Computed values

Task: estimate the r²SCAN result for SrMoF6 in P312 (under biaxial strain of +0.8% in the (11-20) plane) (remark: without LO-TO splitting).
Answer: highest zone-center phonon 614 cm⁻¹

Q: What does vdW-DF-cx give for As5P3 in P3m1 (uniaxial strain ∥ [11-20]: +2%)?
A: The density of states within about 0.2 eV of the Fermi level is 0.165 states/eV per atom, the energy relative to the unstrained cell is 2.919 meV/atom and the uniaxial stress, positive in tension is 2.049 GPa.

Task: estimate the BLYP result for YZrNi4Al2 in P-6m2.
Answer: volume 16.3 Å³ per atom

Task: estimate the HSE result for Sc2InO in R-3m (remark: without LO-TO splitting).
Answer: highest zone-center phonon 427 cm⁻¹

Task: estimate the HSE result for SnN in P-62m.
Answer: volume 14.1 Å³ per atom

Q: What does GGA-PBEsol give for η-Ti3N2?
A: The elastic constant C33 is 462.9 GPa, the elastic constant C44 is 7.98 GPa and the Poisson's ratio (Hill average) is 0.389.

Experimentally, SiC (4H) has an electron mobility of 1000 cm²/(V s) (n-type, approximate).
Q: What does PBEsol on HSE06 bands with spin–orbit coupling give for SiC in P42/mnm (under biaxial strain of +0.8% in the (001) plane)?
A: The electron mobility at 300 K (mean over directions) is 1504 cm²/(V s) and the electron mobility at 300 K (in the strained plane, on average) is 1672 cm²/(V s).

Q: What does PET-MAD-S 1.6 (machine-learned potential) give for Rb2ZnF6 in Fm-3m?
A: The shear modulus (Hill average) is 9.12 GPa, the Young's modulus (Hill average) is 23.61 GPa, the elastic constant C11 is 28.56 GPa, the elastic constant C12 is 14.33 GPa, the elastic constant C44 is 10.78 GPa and the Poisson's ratio (Hill average) is 0.294.